Formula & Symmetry & System & Theory & Remark & Result \\
\hline
O2 Pb2 Se2 Zr1 & I4/mmm, #139 & - & PBEsol & - & lowest optical phonon at the zone centre (negative if imaginary) 30.93 cm⁻¹; mean electronic relative permittivity 13.23; long-wavelength refractive index (mean over directions) 3.637 \\
CrFe4Rh & F-43m & - & LDA & doubtful & lowest optical phonon at the zone centre (negative if imaginary) 101.5 cm⁻¹ \\
ordered TaW$_{0.2}$Mo$_{0.8}$ & P4/mmm, #123 & - & EAM (force field) & - & lowest optical phonon at the zone centre (negative if imaginary) 51.15 cm⁻¹ \\
Ag2HfWO6 & R3 & - & SevenNet-l3i5 (machine-learned potential) & - & lowest optical phonon at the zone centre (negative if imaginary) 61.23 cm⁻¹ \\
ordered La$_{3}$InSn$_{0.5}$Ge$_{0.5}$ & F222, #22 & - & PBEsol & - & lowest optical phonon at the zone centre (negative if imaginary) -31.74 cm⁻¹ \\
ordered Na$_{2}$Li$_{2}$Hf$_{0.5}$Zr$_{0.5}$O$_{4}$ & P-1, #2 & - & MACE-MPA-0 (machine-learned potential) & - & lowest optical phonon at the zone centre (negative if imaginary) 96.85 cm⁻¹ \\
Au1 Cs1 Hg1 S2 & Cmme, #67 & - & PBEsol & - & lowest optical phonon at the zone centre (negative if imaginary) 21.03 cm⁻¹; mean electronic relative permittivity 6.014; long-wavelength refractive index (mean over directions) 2.452 \\
Al4 Ge2 Pt1 Sc2 & I4/mmm, #139 & - & PET-OMat-S (machine-learned potential) & - & lowest optical phonon at the zone centre (negative if imaginary) 78.11 cm⁻¹ \\
Sr2CdZnO2S2 & P3m1 & - & rVV10 & - & lowest optical phonon at the zone centre (negative if imaginary) 55.41 cm⁻¹ \\
La3 Sb2 Te1 & P-3m1, #164 & - & HSE06 & - & lowest optical phonon at the zone centre (negative if imaginary) 68.26 cm⁻¹ \\
Bi1 Sb1 Sc2 Ti2 & I4mm, #107 & - & PET-MAD-S 1.6 (machine-learned potential) & - & lowest optical phonon at the zone centre (negative if imaginary) 69.15 cm⁻¹ \\
Ca2 Cu1 Fe2 & Immm, #71 & - & SevenNet-l3i5 (machine-learned potential) & not the ground state; doubtful: it relaxed to a cell whose proportions differ from the given one's by over 8% & lowest optical phonon at the zone centre (negative if imaginary) 88.57 cm⁻¹ \\
C$_{20}$H$_{12}$N$_{4}$S$_{4}$ & C2/c, #15 & - & rVV10 & doubtful: the cell isn't fully relaxed & lowest optical phonon at the zone centre (negative if imaginary) 23.28 cm⁻¹ \\
C$_{2}$H$_{6}$Zn & P2$_{1}$/c, #14 & at 8 GPa & rVV10 & - & lowest optical phonon at the zone centre (negative if imaginary) 80.99 cm⁻¹ \\
ordered HgS$_{0.25}$Te$_{0.75}$ & R3m, #160 & - & Stillinger-Weber (force field) & - & lowest optical phonon at the zone centre (negative if imaginary) 26.81 cm⁻¹ \\
B4 Sb5 Sc1 & I-4, #82 & - & PET-MAD-S 1.6+D3(BJ) (machine-learned potential) & - & lowest optical phonon at the zone centre (negative if imaginary) 64.55 cm⁻¹ \\
In2 La1 Ni1 Pt1 & P4/nmm, #129 & - & PET-OMat-S (machine-learned potential) & - & lowest optical phonon at the zone centre (negative if imaginary) -63.17 cm⁻¹ \\
Fe1 Ge1 Sm1 & P4/nmm, #129 & - & PET-OMat-S (machine-learned potential) & - & lowest optical phonon at the zone centre (negative if imaginary) 89.87 cm⁻¹ \\
ordered Ge$_{0.875}$Si$_{0.125}$ & P-4m2, #115 & +1% uniaxial strain along [100] & r²SCAN & - & lowest optical phonon at the zone centre (negative if imaginary) 80.65 cm⁻¹ \\
Bi1 Ge1 Rb1 & P6$_{3}$mc, #186 & - & SevenNet-0 (machine-learned potential) & - & lowest optical phonon at the zone centre (negative if imaginary) 20.47 cm⁻¹ \\
Cu1 Li8 & I4/mmm, #139 & - & PET-OMat-S (machine-learned potential) & - & lowest optical phonon at the zone centre (negative if imaginary) 125.3 cm⁻¹ \\
Mn3B & Pnma & - & MACE-MPA-0 (machine-learned potential) & - & lowest optical phonon at the zone centre (negative if imaginary) 126.8 cm⁻¹ \\
Fe2Pt2Ni7 & C2/m & - & PET-OMat-S (machine-learned potential) & - & lowest optical phonon at the zone centre (negative if imaginary) 87.20 cm⁻¹ \\
Ga2 Hg2 Y1 & I4/mmm, #139 & - & PET-OMat-S (machine-learned potential) & - & lowest optical phonon at the zone centre (negative if imaginary) -31.24 cm⁻¹ \\